First-principles data

1. quartz (SiO2) [P3_221, No. 154], substitutional Os impurity at the Si site, charge +1, spin 1/2, about C2 symmetry, nucleus: O with 1 Si at 1.67 Å and 1 Os at 1.83 Å, 1.83 Å from the atom with the most spin, mean of 2 alike: DFT-HSE06 isotropic ¹⁷O hyperfine coupling a -7.99 MHz, axial ¹⁷O hyperfine coupling b (A∥ = a + 2b) -17.8 MHz, quadrupole coupling eQVzz/h of ¹⁷O -6.69 MHz, field-gradient asymmetry η 0.18, net spin on the atom (in its Voronoi cell) 0.089 electrons, net s spin on the atom (in its PAW sphere) 0.001 electrons